amorphous InGaZnO4, O atom (bonded to 2 Ga and 1 Zn; to 2 Ga and 2 Zn without the defect; 2.68 Å from the defect) at an O vacancy (charge +2; the missing O was bonded to 1 In and 2 Ga; nearest metals Ga at 1.9 Å, Ga at 2.2 Å, In at 2.3 Å, Zn at 2.8 Å and Zn at 2.9 Å) by HSE06 on r2SCAN geometries (remark: such values missed their lab check; a learned potential made the glass) -> ¹⁷O C_Q 5.41 MHz